largely disordered MoTl/HfSiO4 stack, with 2 interfacial O atoms per nm² / r2SCAN with HSE06 band edges (remark: a learned potential made the glass; doubtful) / Schottky barrier to the valence band: 4.353 eV
Fe3Hf/Al2O3 stack / r2SCAN with HSE06 band edges (remark: a learned potential made the glass; doubtful) / Schottky barrier to the valence band: 4.457 eV
film of Sc0.7Ti0.3O1.65 on 4H-SiC / r2SCAN with hybrid band edges (remark: a learned potential made the glass) / valence band offset (VBO, barrier for holes): 2.135 eV
Ta3Mg/SiO2 stack / r2SCAN with HSE06 band edges (remark: a learned potential made the glass; doubtful) / Schottky barrier to the valence band: 5.665 eV
Sr3Si/Al2O3 stack / r2SCAN with HSE06 band edges (remark: a learned potential made the glass; doubtful) / Schottky barrier to the valence band: 5.028 eV
PdTi on amorphous Al2O3 / r2SCAN with HSE06 band edges (remark: a learned potential made the glass; doubtful) / Schottky barrier to the valence band: 4.368 eV
largely disordered Tl3Mo/Al2O3 stack / r2SCAN with HSE06 band edges (remark: a learned potential made the glass; doubtful) / Schottky barrier to the valence band: 4.518 eV
largely disordered PdZr/Al2O3 stack, with 4.5 interfacial O atoms per nm² / r2SCAN with HSE06 band edges (remark: a learned potential made the glass; doubtful) / Schottky barrier to the valence band: 4.544 eV
film of Zr0.7Sr0.3O1.24N0.31 on GaN / r2SCAN with hybrid band edges (remark: a learned potential made the glass) / valence band offset (VBO, barrier for holes): -0.166 eV
crystalline ScVC2/ZrO2 stack, with 2 interfacial O atoms per nm² / r2SCAN with HSE06 band edges (remark: a learned potential made the glass; doubtful) / Schottky barrier to the valence band: 4.327 eV
film of Al0.8Zr0.2O1.6 on GaN / r2SCAN with hybrid band edges (remark: a learned potential made the glass) / valence band offset (VBO, barrier for holes): 1.228 eV
crystalline HfTaC2/HfO2 stack, with 2 interfacial O atoms per nm² / r2SCAN with HSE06 band edges (remark: a learned potential made the glass; doubtful) / Schottky barrier to the valence band: 2.99 eV
film of B0.9Hf0.1O1.55 on GaN / r2SCAN with hybrid band edges (remark: a learned potential made the glass) / valence band offset (VBO, barrier for holes): 1.943 eV
largely disordered PdZr on amorphous HfSiO4 with 7 O/nm² between them / r2SCAN with HSE06 band edges (remark: a learned potential made the glass; doubtful) / Schottky barrier to the valence band: 4.831 eV
Zr3Tl/Al2O3 stack / r2SCAN with HSE06 band edges (remark: a learned potential made the glass; doubtful) / Schottky barrier to the valence band: 4.488 eV
Tl3Ta on amorphous SiO2 / r2SCAN with HSE06 band edges (remark: a learned potential made the glass; doubtful) / Schottky barrier to the valence band: 5.30 eV
largely disordered AlIr on amorphous Al2O3 with 4.5 O/nm² between them / r2SCAN with HSE06 band edges (remark: a learned potential made the glass; doubtful) / Schottky barrier to the valence band: 3.771 eV
largely disordered Mo3Ca/HfSiO4 stack, with 4.5 interfacial O atoms per nm² / r2SCAN with HSE06 band edges (remark: a learned potential made the glass; doubtful) / Schottky barrier to the valence band: 4.987 eV
Tl/HfSiO4 stack / r2SCAN with HSE06 band edges (remark: a learned potential made the glass; doubtful) / Schottky barrier to the valence band: 4.933 eV
monolayer PbI2 on Sb(0001) / r2SCAN+rVV10 with HSE06 band edges (remark: this method failed a lab check: a barrier's change between two contacts, against spectra) / Schottky barrier to the valence band: 2.504 eV
Re3Rh on amorphous ZrO2 / r2SCAN with HSE06 band edges (remark: a learned potential made the glass; doubtful) / Schottky barrier to the valence band: 3.625 eV
crystalline Ru3W/HfO2 stack / r2SCAN with HSE06 band edges (remark: a learned potential made the glass; doubtful) / Schottky barrier to the valence band: 3.638 eV
Bi/SiO2 stack / r2SCAN with HSE06 band edges (remark: a learned potential made the glass; doubtful) / Schottky barrier to the valence band: 5.168 eV
Sn/Al2O3 stack / r2SCAN with HSE06 band edges (remark: a learned potential made the glass; doubtful) / Schottky barrier to the valence band: 4.128 eV
Pb3Ti/SiO2 stack / r2SCAN with HSE06 band edges (remark: a learned potential made the glass; doubtful) / Schottky barrier to the valence band: 5.26 eV
amorphous Ti0.8Si0.2O1.71N0.19 on GaN / r2SCAN with hybrid band edges (remark: a learned potential made the glass) / valence band offset (VBO, barrier for holes): 0.765 eV
Sc3Nb/ZrO2 stack / r2SCAN with HSE06 band edges (remark: a learned potential made the glass; doubtful) / Schottky barrier to the valence band: 4.299 eV
crystalline TaW/HfO2 stack, with 7 interfacial O atoms per nm² / r2SCAN with HSE06 band edges (remark: a learned potential made the glass; doubtful) / Schottky barrier to the valence band: 3.684 eV
largely disordered IrY/Al2O3 stack, with 2 interfacial O atoms per nm² / r2SCAN with HSE06 band edges (remark: a learned potential made the glass; doubtful) / Schottky barrier to the valence band: 4.97 eV
amorphous Hf0.6La0.4O1.8 on 4H-SiC / r2SCAN with hybrid band edges (remark: a learned potential made the glass) / valence band offset (VBO, barrier for holes): 2.432 eV
film of TiZnO3 on GaN / r2SCAN with hybrid band edges (remark: a learned potential made the glass) / valence band offset (VBO, barrier for holes): 0.695 eV
crystalline Pt3Al/HfO2 stack, with 2 interfacial O atoms per nm² / r2SCAN with HSE06 band edges (remark: a learned potential made the glass; doubtful) / Schottky barrier to the valence band: 2.727 eV